r2SCAN gives AgCdAlTe₃ [I4̄2d] a volume per atom of 32.1 Å³/atom.
PBEsol gives ZrNb₅C₅ [C2/m] a formation energy per atom of -0.68 eV/atom.
r2SCAN predicts that TbFeSi [P4/nmm] has an average energy of a set of vacancies of 1.75 eV.
r2SCAN gives Rh₃SnB [P4/mbm] an elastic shear modulus of 74 GPa and an E of 199 GPa.
a learned potential, on slabs that it relaxed and DFT didn't gives Bi₅Ru₂O₁₂ [C2/m] (face: (0 0 1)) an area-weighted surface energy of the Wulff shape (MLIP-relaxed slabs, no DFT relaxation) of 0.60 J/m2, a surface area share of the dominant form in the equilibrium morphology (slabs relaxed by ML potential, not DFT) of 18 %, a flatness of the Wulff polyhedron based on surface slabs relaxed only with a machine-learned force field of 1.44, an equilibrium morphology elongation (slabs optimised with an ML potential, not with DFT) of 1.08, an equilibrium morphology sphericity (slabs optimised by ML potential, not by DFT) of 0.92 and an area fraction of {001} facets in the Wulff shape (MLIP-relaxed slabs, no DFT relaxation) of 15 %.
r2SCAN+rVV10 gives Hf₅NiPb₃ [P6₃/mcm] a magnetic moment of 0.00 μ_B/atom.
r2SCAN predicts that Nd2FeCo17Si8 [Fmmm] has a mass density of 7.54 g/cm³, an energy relative to competing phases of 31 meV/atom and a density of states at the Fermi energy of 0.34 per eV per atom.
r2SCAN predicts that SmNi2Zn9 [I41/amd] has a volume per atom of 14.6 Å³/atom.
r2SCAN gives a neutral O-site vacancy in Mg₂Zr₅O₁₂ [P1] (O-rich) an E_f of 6.43 eV.
r2SCAN+rVV10 predicts that PdGeTe4 [P2/m] has an exfoliation energy per unit area of 34.1 meV/Å^2 and a non-dispersion part of the exfoliation energy of 15.88 meV/Å^2.
r2SCAN gives the (100) surface plane of RaPtSi₃ [I4mm] an E_surf of 0.77 J/m2.
r2SCAN+rVV10 predicts that the (331) surface plane of Heusler Ru₂NbAl has a WF of 4.47 eV.